Computed values

LAK on r2SCAN geometries predicts that an O atom (bonded to 3 In and 1 Zn; 3.45 Å from the defect) at an O vacancy holding one H (charge +1; as H on metal; the missing O was bonded to 2 In and 1 Zn; nearest metals In at 2.0 Å, Zn at 2.1 Å, In at 2.2 Å, In at 3.1 Å and Zn at 3.7 Å) in non-crystalline In-Zn oxide of metal composition In:Zn = 1:1 (remark: such values missed their lab check; a learned potential made the glass) has a quadrupole coupling C_Q of ¹⁷O of -2.44 MHz. PBEsol on rescaled r2SCAN geometries predicts that a self-supporting film (orientation (110), thickness 0.89 nm) of Mo in Im-3m (thickness of 4 atomic planes) has a density of states at the Fermi level of 0.899 states/(eV atom). ωB97M-V//ωB97X-D3(BJ) predicts that gaseous ZrH (name: zirconium monohydride) has a Zr 5s share of the extra electron's orbital in the relaxed anion of 70 %, a Zr 4d share of the extra electron's orbital in the relaxed anion of 7 %, a H 1s share of the extra electron's orbital in the relaxed anion of 6 %, a share of the extra electron's orbital in the relaxed anion that lies outside the free atoms' occupied shells of 18 % and a root-mean-square radius of the extra electron's orbital in the relaxed anion of 2.8 Å. a mean-field microkinetic model on r2SCAN+rVV10//rev-vdW-DF2 (worse than guessing on published processes) predicts that thermal atomic layer deposition of Al3Ti from Ti(CH3)Cl3, followed by AlCl3 and then H2, on the Al-terminated Al3Ti(110) surface (doses: 10 Pa for 2 s then 100 Pa for 10 s then 100 Pa for 10 s, with 5 s purges) (remark: this model missed its lab check; the model has no sink for the precursor's carbon, so any that stays limits growth; saturation is unsure, as dense layers rebuild the surface; no growth of Al3Ti, with solid TiC favoured; that may be false, as this functional puts deposition too far uphill) has a net Al growth per cycle (200 °C) of 0.00 atoms/nm², a net Ti growth per cycle (200 °C) of 0.00 atoms/nm², a net Al growth per cycle (300 °C) of 0.031 atoms/nm² and a net Ti growth per cycle (300 °C) of 0.015 atoms/nm². r2SCAN gives an In atom (neighbours O at 2.14, 2.16, 2.19, 2.20 and 2.20 Å; H at 1.92 Å; nearest metal In at 3.12 Å; 1.92 Å from the defect) at an O vacancy holding one H (charge -1; as H on metal; the missing O was bonded to 3 In and 1 Ga; nearest metals In at 2.1 Å, In at 2.3 Å, Ga at 2.4 Å, In at 2.6 Å and Ga at 3.7 Å) in InGaZnO4 (amorphous) (remark: not checked against measurements; a learned potential made the glass; metals trap two of the electrons, and in HSE06 such forms are almost never as stable as charge +1; without the cell's charged background, about 0.2 eV higher per unit of positive charge; with the core hole its sign may differ) an initial-state In 1s binding-energy shift (relative to its element's mean in the defect-free film) of -0.14 eV and an initial-state In 1s binding-energy shift (relative to the same atom without the defect) of 0.28 eV. r2SCAN+rVV10//rev-vdW-DF2 predicts that the reaction Ru(tmm)(CO)3* + O* → Ru(tmm)(CO)2* + CO2* on Ru(0001) precovered with 5.0 O per nm² (1.59 nm² cell, tmm: trimethylenemethane) (remark: the same calculation in rev-vdW-DF2 missed its lab check on clean surfaces' barriers) has an activation barrier from the separately adsorbed reactants of 1.51 eV. LAK on r2SCAN geometries predicts that an O atom (bonded to 3 In at 2.05 to 2.15 Å) in non-crystalline In-Ga oxide of metal composition In:Ga = 3:1 (melt-quench model no. 1, without defects) (remark: such values missed their lab check; a learned potential made the glass) has a quadrupole coupling C_Q of ¹⁷O of 3.01 MHz. r2SCAN predicts that glide on (111) with slip vector 1/2[1-10] in Si in Fd-3m (shuffle set, p = 2×10²⁰ cm⁻³) (remark: not checked against measurements) has a unstable stacking fault energy (relaxed only along the normal) of 1819 mJ/m², a fraction of the slip at the energy's maximum (relaxed only along the normal) of 0.5 and a greatest restoring stress (relaxed only along the normal) of 16.28 GPa. ωB97M-V/C-PCM//B3LYP-D4 gives the aqueous cleavage of the Si-N bond of Si(NH2)2F-NHSiH3 (a cluster model of silicon nitride) by F⁻ (1 further explicit water, etchant at 1 mol/L, associative path) (remark: this method missed its lab check; with so few waters the separated reactants lie too high, so the etchant seems too reactive) a Gibbs energy of the reactant complex relative to the separated reactants (25 °C) of 13.8 kJ/mol, a Gibbs energy of the first transition state relative to the separated reactants (Si-F forms, 25 °C) of 25.7 kJ/mol, a Gibbs energy of the intermediate relative to the separated reactants (adduct, 25 °C) of -27.6 kJ/mol, a Gibbs energy of the second transition state relative to the separated reactants (Si-N breaks and H transfer, 25 °C) of 71.3 kJ/mol and a Gibbs energy of the product complex relative to the separated reactants (25 °C) of -46.1 kJ/mol. PBEsol gives Al-substituted polar orthorhombic HfO2 with Al on 12.5% of cation sites and 3.12% of the O sites vacant to compensate it (coherently strained (001) film, +2% biaxial, disorder represented by one Hf28Al4O62 quasirandom cell, single ferroelectric domain, 1-axis long, 3-axis parallel to the fluorite-referenced polarization) (remark: not checked against measurements; a more distorted form of the stress-free polar phase is lower) an elastic constant C44 of 75 GPa, an elastic constant C55 of 17 GPa and an elastic constant C66 of 65 GPa. PBEsol gives the anatase polymorph of TiO2 with substitution of 1 Ti by Sr and 2 O by F in every 16 formula units (lowest in energy of the arrangements tried, relaxed to σ_ij = 0, P-4m2 space group, indexed on the ideal anatase cell with a ≤ b) (remark: the same calculation in r2SCAN+rVV10 missed its lab check) a soft-mode frequency along a of 237 cm-1, a soft-mode frequency along b of 237 cm-1, a soft-mode frequency along c of 298 cm-1, a soft-mode share of the ionic permittivity along a of 0.38, a soft-mode share of the ionic permittivity along b of 0.38 and a soft-mode share of the ionic permittivity along c of 0.46. r2SCAN predicts that Hf on Al's site next to interstitial N in wurtzite AlN in P63mc (charge -2, Cs symmetry) has a mean distance from N to 3 Al neighbours (for the defect's N, 72-site cell, one k-point) of 1.972 Å and a net spin moment of 0 μB. r2SCAN+rVV10 gives the non-polar Pbcn phase of HfO2 with 3.12% of the cations replaced by Ba and 1.56% of the O sites vacant for charge compensation (fully relaxed Hf31BaO63 supercell, one special quasi-random structure) (remark: not checked against measurements) an energy relative to the polar Pca21 phase of 73.1 meV per formula unit. a collision-limit estimate on ωB97M(2)//PBE0-D3(BJ) gives the gas-phase reaction ZnH(SMe) → ZnH + SMe (remark: not checked against measurements) a log10 of an upper bound on the high-pressure rate constant in s⁻¹ (200 °C) of -19.5, a log10 of an upper bound on the high-pressure rate constant in s⁻¹ (300 °C) of -13.1 and a log10 of an upper bound on the high-pressure rate constant in s⁻¹ (400 °C) of -8.6. RPA@PBEsol//r2SCAN+rVV10 predicts that H2S adsorbed on α-cristobalite SiO2(101) with 4.9 Si-CH3 per nm² (coverage 0.61 per nm², intact) (remark: not checked against measurements) has an adsorption energy (negative if bound) of -0.16 eV. ωB97X-D3(BJ) predicts that the gas-phase reaction Si(CH3)2(N(CH3)2)2 + cyclo[NHSiH2NHSiH2] → Si(CH3)2(N(CH3)2)(NHSiH2NHSiH2N(CH3)2) (second reactant: a molecular model of a silazane ring of two Si; surface modeled: silicon nitride) has a Si-N distance (reacting bond in the first reactant) of 1.73 Å, a Si-N Mayer bond order (reacting bond in the first reactant) of 1.09 and a Hirshfeld charge on the Si in the first reactant of 0.43 e. HSE06 on r2SCAN geometries predicts that a Zn atom (bonded to 4 O at 1.89 to 2.06 Å) in amorphous phase of In-Ga-Zn-O with 4:1:1 cation stoichiometry (melt-quench model no. 1, without defects) (remark: such values missed their lab check; a learned potential made the glass; the sign means little, as η is near 1) has a quadrupole coupling C_Q of ⁶⁷Zn of -21.3 MHz. r2SCAN+rVV10//PBE0-D3(BJ) gives the gas-phase reaction Mo(acac)3 → Mo(acac)2 + acac (acac: acetylacetonate) (remark: not checked against measurements) a reaction enthalpy at 298 K of 408.8 kJ/mol. rev-vdW-DF2 gives the reaction Al(CH3)2ClF* → Al(CH3)ClF* + CH3* on Al/Rh-terminated RhAl(110) (remark: this method puts whole depositions too far uphill) a reaction energy (each species adsorbed separately) of -0.46 eV. r2SCAN predicts that an O atom (bonded to 2 In and 1 Ga at 1.80 to 2.19 Å) in amorphous phase of In-Ga-Zn-O with 2:1:1 cation stoichiometry (melt-quench model no. 1, without defects) (remark: such values missed their lab check; a learned potential made the glass) has a quadrupole coupling C_Q of ¹⁷O of 5.45 MHz and a field-gradient asymmetry η of 0.61. HSE06 predicts that the Br(O) defect in anatase O2Ti has a distance from the Br atom to its nearest neighbour, Ti (charge +1) of 2.40 Å and a displacement of the Br atom from the lattice site (charge +1) of 0.81 Å. rev-vdW-DF2 gives adsorbed AlH(CH3)2F on Al-terminated RuAl(100) a net Bader charge on the adsorbate of -1.15 e, a work function change on adsorption (one adsorbate per 1.07 nm²) of 0.18 eV and a highest harmonic wavenumber of the adsorbate of 3024 cm-1. r2SCAN predicts that the (S(N) + v(N)) complex in GaN (charge 0, atom: S with 4 Ga at 2.26 to 2.40 Å, part of the defect) has a Bader charge of S (ground state) of -1.02 e. r2SCAN+rVV10 predicts that a surface Si atom (bonded to O and 2 C, and to F of the adsorbate; 1.4 Å below the adsorbate-free surface's top heavy atom) beside reacted F2 (split into F (on Si) and HF (with H from the slab, with no bond to the surface)) on OH-covered 4H-SiC (0001) face (one OH per topmost silicon atom) (adsorbate coverage of 1.02 per nm²) (remark: an idealized termination; other products may be lower) has a bond length Si-O of 1.60 Å, a shortest bond length Si-C of 1.83 Å, a longest bond length Si-C of 1.84 Å and a bond length Si-F (to the adsorbate) of 1.60 Å. RPBE//rev-vdW-DF2 gives the reaction SiHN(C(CH3)(NCH3))(CH3)* → SiN(C(CH3)(NCH3))(CH3)* + H* on Ni-terminated δ-Ni2Si(100) (axes b < a < c) (remark: not checked against measurements; the surface itself rearranges) a reaction energy (each species adsorbed separately) of -0.26 eV. rev-vdW-DF2 predicts that the reaction 2 RhH(PF3)4(g) + 9 Al(CH3)3(g) + 7/2 H2(g) → Rh2Al9(s) + 8 PF3(g) + 18 CH3(g) + 9 CH4(g) (remark: this method missed its lab check, putting depositions too far uphill) has an electronic reaction energy of 24.46 eV, a reaction free energy with each gas at 1 bar (200 °C) of 10.70 eV, a reaction free energy with each gas at 1 bar (300 °C) of 8.10 eV and a reaction free energy with each gas at 1 bar (400 °C) of 5.58 eV. HSE06 on r2SCAN geometries predicts that a Zn atom (bonded to 4 O and 1 H; to 5 O without the defect; 1.77 Å from the defect) at interstitial H (charge -1; as H on metal; nearest metals Zn at 1.7 Å, Zn at 1.8 Å, In at 2.6 Å, In at 2.9 Å and Ga at 3.0 Å) in amorphous phase of In-Ga-Zn-O with 5:1:6 cation stoichiometry (remark: such values missed their lab check; a learned potential made the glass; usually not the lowest form at this charge) has a quadrupole coupling C_Q of ⁶⁷Zn of 13.4 MHz. r2SCAN gives CsCl-structure NiAl(100) (Al-terminated) with one N_ads per cell (surface cell area 131 Å²) a mean Al-N bond length between added atoms and the substrate of 1.99 Å and a mean Ni-N bond length between added atoms and the substrate of 2.18 Å. r2SCAN predicts that a Ga atom (bonded to 5 O; 3.03 Å from the defect) at interstitial H (charge +1; as a hydroxyl; nearest metals Ga at 2.5 Å, In at 2.7 Å, Zn at 2.7 Å, In at 2.9 Å and Ga at 2.9 Å) in amorphous In-Ga-Zn oxide (In:Ga:Zn = 1:2:1) (remark: such values missed their lab check; a learned potential made the glass) has a quadrupole coupling C_Q of ⁷¹Ga of 13.1 MHz and a field-gradient asymmetry η of 0.53. rev-vdW-DF2 gives the loss of one H atom from adsorbed CH4 to the W(110) surface, leaving CH3* and H* (remark: this method missed its lab check) an activation barrier from the adsorbed reactant of 0.69 eV and an energy of the transition state relative to the gas-phase reactant of 0.58 eV. ωB97M-V//ωB97X-D3(BJ) gives the gas-phase ligand-exchange reaction Zn(C2H5)2 + Al(CH3)3 → Zn(C2H5)(CH3) + Al(C2H5)(CH3)2 (remark: not checked against measurements) a reaction enthalpy at 298 K of -3.6 kJ/mol, a Gibbs energy of reaction at 100 °C and 1 bar of -8.5 kJ/mol, a Gibbs energy of reaction at 200 °C and 1 bar of -9.9 kJ/mol, a Gibbs energy of reaction at 300 °C and 1 bar of -11.3 kJ/mol and a Gibbs energy of reaction at 400 °C and 1 bar of -12.7 kJ/mol. r2SCAN+rVV10 predicts that a surface Ti atom (bonded to 5 N, and to N of the adsorbate; level with the adsorbate-free surface's top heavy atom; one of 3 alike) beside reacted Sn(NMe2)4 (split into C6H18N3Sn (on Ti) and C2H6N (on Ti)) on clean TiN(100) surface (adsorbate coverage of 0.86 per nm²) (remark: other products may be lower) has a shortest bond length Ti-N of 2.10 Å, a longest bond length Ti-N of 2.14 Å and a bond length Ti-N (to the adsorbate) of 2.25 Å.